DFT results

Si(100)-(2×1), with one H on each dimer atom, reaction Si-H* + BCl3 → Si-Cl* + BHCl2 (ligand's swap with surface hydrogen), 1.18 nm² cell; r2SCAN+rVV10 (remark: its k-points omit Γ, so the gap may be too wide); computed thin-slab band gap including surface states before the reaction 1.69 eV; computed E_gap (thin slab, incl. surface states, TS) 1.56 eV; computed energy gap of the reacted thin slab including surface states once any gaseous product has left 1.67 eV